Compound & System & Functional & Remark & Adsorption energy, defined as E(adsorbate/surface) − E(surface) − E(free adsorbate) [eV] \\
\hline
N2 adsorbed on bare RuAl(110) & coverage 1.00 per nm², intact & rev-vdW-DF2 & the same calculation in r2SCAN+rVV10 missed its lab check & -0.93 \\